Computed values

r2SCAN predicts that TiW [Amm2] has a dimensionless electron–phonon coupling λ_el-ph of 0.509 and a 300 K electron mean free path of 4.329 nm.
r2SCAN predicts that W2Ru5Ag [Amm2] has a dimensionless electron–phonon coupling λ_el-ph of 0.386 and a 300 K electron mean free path of 5.283 nm.
PBEsol predicts that Sr3InO [Pm-3m] (remark: doubtful) has a dimensionless electron–phonon coupling λ_el-ph of 0.580.
r2SCAN gives ZrHf3C4 [Pmmm] a dimensionless electron–phonon coupling λ_el-ph of 0.192 and a 300 K electron mean free path of 22.60 nm.